First-principles data

crystal  space group  system  theory  remark  result
La2V2B3 (lanthanum vanadium boride)  C2/m, no. 12  -  DFT (PBEsol)  -  volume 17.7 Å³/atom
BiOI  -  nanosheet  r2SCAN meta-GGA  -  average nearest-neighbour interatomic distance 2.695 Å; height difference Δz between the highest and lowest atoms 6.178 Å; a 4.005 Å; mean bond length between the I site and its 8 nearest neighbours 3.536 Å
Mo2TiSe2Te4  P3m1, no. 156  -  PET-OMAD-S (machine-learned potential)  doubtful: it includes the strain energy of another functional's geometry  E_f -0.51 eV per atom
HfZr2SnTe8 (hafnium zirconium tin telluride)  P2/m, no. 10  -  r²SCAN+rVV10  -  electronic DOS in a window of about ±0.4 eV centered on the Fermi energy 0.276 states/eV per atom
Ag4Y4Se3STe4  Pm, no. 6  -  r2SCAN meta-GGA  -  volume 26.9 Å³/atom
thiourea (CH4N2S)  Pnma, no. 62  at 2 GPa  vdW-DF  -  computed smallest valence-to-conduction band gap at the same k-point 3.266 eV
TlInP2S6  P21  -  PET-MAD-S 1.6 (machine-learned potential)  -  E_f -0.48 eV per atom
NbWMn4 intermetallic  P-3m1, no. 164  +3% biaxial strain in the (0001) plane  r2SCAN meta-GGA  -  a 4.869 Å; unit-cell edge length c 7.564 Å; mass per unit volume 10.62 g/cm^3; average nearest-neighbour interatomic distance 2.479 Å; shortest W nearest-neighbour distance 2.677 Å; largest W–ligand distance in the first coordination shell 2.949 Å
Sr4CaSnS6  C2/m  -  r2SCAN meta-GGA  -  volume 26.6 Å³/atom
YCuS2 (yttrium copper sulfide)  R-3m, no. 166  -  DFT (PBEsol)  -  E_f -1.31 eV per atom
Y3Co7Ni2 intermetallic  R-3m, no. 166  -  r2SCAN meta-GGA  doubtful  E_f -0.16 eV per atom
Re2GaC (rhenium gallium carbide)  C2/m, no. 12  -  r2SCAN meta-GGA  -  volume 12.6 Å³/atom
YIn4 intermetallic  P2_1/m, no. 11  -  r2SCAN meta-GGA  -  electronic DOS in a window of about ±0.2 eV centered on the Fermi energy 0.382 states/eV per atom
Pt2Co5Cu  Cmmm  -  r2SCAN meta-GGA  -  E_f -0.05 eV per atom
PtSc2SnO6  R3  -  DFT (PBEsol)  -  E_f -2.12 eV per atom
C10H14O4Pt  P-1, no. 2  at 2 GPa  rVV10  -  electron effective mass 2.51 m0